According to transition-state theory on r²SCAN+rVV10 (no better than guessing on published processes), the initial uptake of methoxo(methyl)bis(methylcyclopentadienyl)hafnium after the inhibitor butylphosphonic acid (100 Pa; a layer with a one-molecule gap in each cell wherever it stays) on clean Cu(111) surface versus an a-HfO2 surface with 6.7 OH groups per nm² (precursor partial pressure 10 Pa) (remark: this method missed its lab check on sticking probabilities; first steps on ideal surfaces, not a film's selectivity; one patch of a glass that a learned potential made; this approach missed its lab check on selectivity; uptake on Cu(111) may be too low; uptake on HfO2 is rough) has a decadic logarithm of the uptake rate ratio r(Cu(111))/r(HfO2) at 150 °C of -21.1, a decadic logarithm of the uptake rate ratio r(Cu(111))/r(HfO2) at 250 °C of -17.4 and a decadic logarithm of the uptake rate ratio r(Cu(111))/r(HfO2) at 350 °C of -14.9.